DFT results

a fit to the RPA's screening (on r2SCAN's bands) run on SrAl2S4 in Fddd finished: screening parameter μ = 1.23 Å⁻¹
G0W0@r2SCAN, with the vacuum from r2SCAN run on orthorhombic scandium indium nitride ScInN2 in Pmc2_1, (110) face finished: G₀W₀ ionisation potential (IP) = 5.56 eV, G0W0 electron affinity = 2.78 eV
r2SCAN run on tetragonal dysprosium tin selenide Dy2SnSe in I4_1/amd finished: theoretical density = 8.04 g/cc, energy above the convex hull of competing phases = -2 meV/atom, total density of states (TDOS) at EF = 0.18 per eV per atom
r2SCAN+rVV10 run on monoclinic AgSbTe in C2/m, neutral Ag vacancy finished: change in total cell magnetization due to one vacancy = 0.00 μB
r2SCAN run on TbSnO3Cl in C2/m, (001) surface (remark: 4f levels left out) finished: valence band maximum below the vacuum level = 7.8 eV
the study of a defect (r2SCAN+rVV10, along one configuration coordinate) run on α-mercury sulfide, Bi dopant on a S site finished: full width at half maximum of the defect emission at room temperature = 0.34 eV, total Huang-Rhys (HR) factor of the defect centre = 22.7
r2SCAN+rVV10 run on Ta2Ni3Se8 in Pbam finished: shear modulus = 28 GPa, Young's modulus = 68 GPa
r2SCAN run on ThCr2Si2-type Ni2BaAs2, (001) face, spin-unpolarized finished: E_surf = 0.7 J m⁻²
HSEsol run on monoclinic magnesium mercury selenide Mg2HgSe3 in Cc finished: theoretical electronic band gap = 2.1 eV
r2SCAN run on monoclinic GaLiGe2Se6 in Cc finished: static permittivity εs in the screened Coulomb potential of a point charge = 9.0
r2SCAN run on cubic zinc beryllium selenide Zn3BeSe4 in P-43m finished: bulk modulus = 68 GPa
r2SCAN run on orthorhombic vanadium pentoxide in Pnma, (001) face finished: E_surf = 0.1 J m⁻²
LDA run on cubic Ti4CN3 in Pm-3m finished: shear modulus = 220 GPa, Young's modulus = 535 GPa
r2SCAN run on monoclinic calcium titanium iridium oxide Ca2TiIrO6 in P2_1/c, neutral O vacancy, O-rich conditions finished: energy of formation = 3.5 eV
the study of a defect (r2SCAN, against HSE06's band edges) run on HP3-silicon disulfide, Mo dopant on a Si site finished: energy of formation of the defect with the Fermi energy at the gap centre, in the growth limit that favours it = 2.30 eV
r2SCAN run on Heusler AlMnPd2 (remark: the magnetic order is undecided) finished: magnetization M = 1.1 μ_B/atom
r2SCAN+rVV10 run on orthorhombic Rb3OCl in Pnma finished: theoretical density = 3.37 g/cc, energy above the convex hull of competing phases = 32 meV/atom, cohesive energy (E_coh) = 2.89 eV atom⁻¹
the study of doping limits (r2SCAN, against HSE06's band edges) run on tetragonal cadmium beryllium sulfide Cd4BeS5 in I-4 finished: n-type doping limit below the conduction band minimum = -0.47 eV, p-type doping limit above the VBM = 0.03 eV
r2SCAN+rVV10 run on cubic yttrium aluminum nitride Y6Al2N in Fm-3m finished: theoretical density = 4.56 g/cc, energy above the convex hull of competing phases = 75 meV/atom, cohesive energy (E_coh) = 4.91 eV atom⁻¹, total density of states (TDOS) at EF = 0.82 per eV per atom
r2SCAN run on orthorhombic Mg5Al2 intermetallic in Ibam finished: bulk modulus = 48 GPa
r2SCAN run on tetragonal CaAl12 intermetallic in I4/mmm, (001) face finished: electron work function = 4.0 eV
r2SCAN's bands with HSE06's correction to the gap (with spin-orbit coupling) run on orthorhombic barium zinc arsenide Ba2ZnAs2 in Ibam, temperature: 300, doping: 20 finished: theoretical CBM − VBM energy difference with spin-orbit interaction (negative for overlap) = 1.12 eV
RPBE run on tetragonal CuPN2 in I-42d, (102) face finished: Ead of O using RPBE = -0.50 eV, adsorption energy of CO calculated with the RPBE functional = -0.98 eV, DFT-RPBE adsorption energy of atomic oxygen minus that of CO = 0.48 eV
HSE06 run on Zn2Sn2Sb3P in C2 finished: hole Fermi surface complexity factor (HSE06) = 1.1, HSE06 hole effective mass along the lightest direction = 0.10 m0, HSE06-calculated hole mass mh along the highest-mass direction = 0.72 m0, min[E_VB1(k) − E_VB2(k)] for the top two valence bands near the VBM (HSE06) = 0.08 eV, assured Nv*K* for holes (HSE06) = 1.1, assured hole density-of-states effective mass (HSE06) = 0.22 m0